Task: estimate the GFN1-xTB (tight binding) result for TaSi3C4 in #156 (+1.6% [11-20] uniaxial strain).
Answer: electronic density of states near the Fermi level (within about 0.4 eV) 0.259 states/eV per atom

Q: What does DFT (r2SCAN) give for rock-salt YSb in Fm-3m?
A: The electronic density of states near the Fermi level (within about 0.4 eV) is 0.114 states/eV per atom.

Task: estimate the DFT (PBE) result for PtTiMo2Te8 in Pmm2.
Answer: electronic density of states near the Fermi level (within about 0.4 eV) 0.649 states/eV per atom

Task: estimate the DFT (PBE) result for RuCuAl2 in #38 (-1% equibiaxial strain in (001)).
Answer: electronic density of states near the Fermi level (within about 0.4 eV) 0.333 states/eV per atom

Q: What does DFT (r2SCAN) give for Au2Ga3AlP6 in #8?
A: The electronic density of states near the Fermi level (within about 0.4 eV) is 0.248 states/eV per atom.

Q: What does r2SCAN+D4 give for rhombohedral antimony in #166?
A: The electronic density of states near the Fermi level (within about 0.4 eV) is 0.134 states/eV per atom.

Q: What does DFT (PBEsol) give for AuInTe2 in #187?
A: The electronic density of states near the Fermi level (within about 0.4 eV) is 0.491 states/eV per atom.

Task: estimate the DFT (PBEsol) result for Ru3AuAlB7 in #6.
Answer: electronic density of states near the Fermi level (within about 0.4 eV) 0.275 states/eV per atom

Q: What does DFT (PBEsol) give for Li2Cr3SeO8 in R-3m (on the lattice of Li2Cr3TeO8) (remark: doubtful)?
A: The electronic density of states near the Fermi level (within about 0.4 eV) is 0.203 states/eV per atom and the spin polarisation of the electronic states near the Fermi level is 99.91 %.

Q: What does DFT (LDA) give for CaZnFe4O8 in #160 (-4.5% [1-100] uniaxial strain) (remark: doubtful: the cells may differ in a second way, such as a distortion that only some of them made, so their differences needn't come from the stated change)?
A: The electronic density of states near the Fermi level (within about 0.4 eV) is 0.516 states/eV per atom, the spin polarisation of the electronic states near the Fermi level is -25.43 % and the largest atomic spin magnetic moment is 3.542 μB.

Task: estimate the r2SCAN+D3(BJ) result for ordered MoSe0.5Te1.5 in #6.
Answer: electronic density of states near the Fermi level (within about 0.4 eV) 0.294 states/eV per atom

Task: estimate the PBE+D3(BJ) result for SnZnO2 in #99 (pressurized to 1 GPa).
Answer: electronic density of states near the Fermi level (within about 0.4 eV) 0.137 states/eV per atom

Task: estimate the DFT (r2SCAN) result for HfW2TiSi4 in #6.
Answer: electronic density of states near the Fermi level (within about 0.4 eV) 0.524 states/eV per atom

Q: What does r2SCAN+rVV10 give for Pb3SiS8 in #166 (+1.6% equibiaxial strain in (0001))?
A: The electronic density of states near the Fermi level (within about 0.4 eV) is 0.232 states/eV per atom.

Task: estimate the DFT (LDA) result for TiAlO3 in R3c.
Answer: electronic density of states near the Fermi level (within about 0.4 eV) 0.498 states/eV per atom, spin polarisation of the electronic states near the Fermi level 85.32 % and largest atomic spin magnetic moment 1.014 μB

Q: What does DFT (LDA) give for WMo3Ru12 in Pmm2?
A: The electronic density of states near the Fermi level (within about 0.4 eV) is 0.953 states/eV per atom.

Q: What does DFT (LDA) give for Cr2Nb2C3Si in #156?
A: The electronic density of states near the Fermi level (within about 0.4 eV) is 0.735 states/eV per atom, the spin polarisation of the electronic states near the Fermi level is 14.13 % and the largest atomic spin magnetic moment is 1.102 μB.

Q: What does DFT (PBE) give for LiCuTi4S8 in F-43m (-1% uniaxial strain along [111]) (remark: doubtful)?
A: The electronic density of states near the Fermi level (within about 0.4 eV) is 0.489 states/eV per atom.

Task: estimate the LDA+SOC result for rhombohedral bismuth (remark: doubtful).
Answer: electronic density of states near the Fermi level (within about 0.4 eV) 0.233 states/eV per atom

Experiment gives unstrained CaFe2O4 (Pnma) an ordered moment of 4 μB (for Fe, 4.2 K).
Q: What does DFT (PBEsol) give for CaFe2O4 in Cmcm (-1% uniaxial strain along [001])?
A: The electronic density of states near the Fermi level (within about 0.4 eV) is 0.680 states/eV per atom, the spin polarisation of the electronic states near the Fermi level is -32.88 %, the largest atomic spin magnetic moment is 3.022 μB, the strain energy E_s is 0.827 meV atom⁻¹ and the applied uniaxial stress (σ > 0 for tension) is -1.789 GPa.

Q: What does DFT (PBEsol) give for Mo8N5 in #115 (same cell size and shape as Ti8N5)?
A: The electronic density of states near the Fermi level (within about 0.4 eV) is 0.567 states/eV per atom.

Task: estimate the r2SCAN+rVV10 result for Pb2Si4CGe5 in #156 (pressurized to 1.5 GPa).
Answer: electronic density of states near the Fermi level (within about 0.4 eV) 0.308 states/eV per atom

Task: estimate the revPBE result for NbSiCSn in #8 (pressurized to 0.5 GPa).
Answer: electronic density of states near the Fermi level (within about 0.4 eV) 0.452 states/eV per atom

Task: estimate the DFT (PBE) result for Ga2Al4NSb5 in #156.
Answer: electronic density of states near the Fermi level (within about 0.4 eV) 0.155 states/eV per atom

Task: estimate the DFT (r2SCAN) result for Ti3Ta5C4 in P3m1 (-1.5% uniaxial strain along [0001]) (remark: doubtful: the average over energy may be far from the value at the Fermi level itself, and can even change the other way).
Answer: electronic density of states near the Fermi level (within about 0.4 eV) 0.587 states/eV per atom

Q: What does rSCAN give for SnSi5C2Ge4 in #8?
A: The electronic density of states near the Fermi level (within about 0.4 eV) is 0.045 states/eV per atom.

Task: estimate the DFT (PBEsol) result for Ti2NbCN2 in Amm2 (+1% biaxial strain in the (100) plane, other dimensions held).
Answer: electronic density of states near the Fermi level (within about 0.4 eV) 0.380 states/eV per atom, strain energy E_s 4.519 meV atom⁻¹ and average in-plane stress (σ_xx + σ_yy)/2 (tensile > 0) 7.431 GPa

Q: What does revPBE give for RuCoPd2Si8 in P2/m?
A: The electronic density of states near the Fermi level (within about 0.4 eV) is 0.264 states/eV per atom.

Q: What does PW91 give for Zr4Co7Ge6 in #229 (+3.6% equibiaxial strain in (111))?
A: The electronic density of states near the Fermi level (within about 0.4 eV) is 0.628 states/eV per atom.

Q: What does DFT (LDA) give for YAu4Al8 in #139 (same cell size and shape as YCu4Al8)?
A: The electronic density of states near the Fermi level (within about 0.4 eV) is 0.264 states/eV per atom.

Task: estimate the LDA+SOC result for B4N3Sb in #38.
Answer: electronic density of states near the Fermi level (within about 0.4 eV) 0.115 states/eV per atom

Task: estimate the DFT (PBE) result for Sc2Nb2AuAg in P1 (P1 order).
Answer: electronic density of states near the Fermi level (within about 0.4 eV) 0.799 states/eV per atom and relative energy E_rel (reference: Cm ordering) -3.849 meV atom⁻¹